Task: estimate the transition-state theory on optB88-vdW//r2SCAN+rVV10 result for tetrakis(dimethylamido)hafnium adsorbed on a full inhibitor layer of dichlorodimethylsilane (bound by SiMe2Cl2 + H* → SiC2H6Cl* + HCl; 2.8 per nm²), less one molecule per cell, on amorphous SiO2 with 4.1 OH per nm² (1.45 nm² cell, gas at 10 Pa) (remark: not checked against measurements; one patch of a glass that a learned potential made; the slab has a lower form; with estimated vibrations).
Answer: log10 of the equilibrium fractional coverage by the intact molecule, ignoring reactions (250 °C) -5.6

Task: estimate the transition-state theory on rev-vdW-DF2//r2SCAN+rVV10 result for bis(cyclopentadienyl)ruthenium adsorbed on a full inhibitor layer of 3-hexyne (bound by hexyne → C6H9* + ½ H2; 3.2 per nm²) on Ru(0001) (clean surface) (in-plane cell area 1.57 nm², pressure of the gas 10 Pa) (remark: not checked against measurements; with estimated vibrations).
Answer: log10 of the equilibrium fractional coverage by the intact molecule, ignoring reactions (250 °C) -7.7

Task: estimate the transition-state theory on rev-vdW-DF2//r2SCAN+rVV10 result for tetrakis(dimethylamido)titanium adsorbed on a full inhibitor layer of acetic acid (bound by AcOH + NH2* → C2H3O2* + NH3; 4.3 per nm²), less one molecule per cell, on amorphous Si<sub>3</sub>N<sub>4</sub> with 4.3 NH<sub>2</sub> and 4.3 NH per 100 Å² of surface (in-plane cell area 1.16 nm², pressure of the gas 10 Pa) (remark: not checked against measurements; one patch of a glass that a learned potential made; the slab has a lower form; with estimated vibrations).
Answer: log10 of the equilibrium fractional coverage by the intact molecule, ignoring reactions (250 °C) -9.0

Task: estimate the transition-state theory on rev-vdW-DF2//r2SCAN+rVV10 result for tricarbonyl(trimethylenemethane)ruthenium adsorbed on a full inhibitor layer of pyridine (bound by pyridine → C5H4N* + ½ H2; 4.7 per nm²), less one molecule per cell, on W(110) (clean surface) (in-plane cell area 1.48 nm², pressure of the gas 10 Pa) (remark: not checked against measurements; with estimated vibrations).
Answer: log10 of the equilibrium fractional coverage by the intact molecule, ignoring reactions (250 °C) -8.0

Task: estimate the transition-state theory on HSE06-D3(BJ)//r2SCAN+rVV10 result for MoO2Cl2 adsorbed on a full inhibitor layer of butyl(dimethylamino)dimethylsilane (bound by SiMe2(nBu)(NMe2) + H* → SiC6H15* + C2H7N; 2.7 per nm²), less one molecule per cell, on OH-terminated amorphous Al<sub>2</sub>O<sub>3</sub> (7.2 OH nm⁻²) (in-plane cell area 1.11 nm², pressure of the gas 10 Pa) (remark: not checked against measurements; one patch of a glass that a learned potential made; the reference layer relaxed to a lower form; the slab has a lower form; with estimated vibrations).
Answer: log10 of the equilibrium fractional coverage by the intact molecule, ignoring reactions (400 °C) -5.6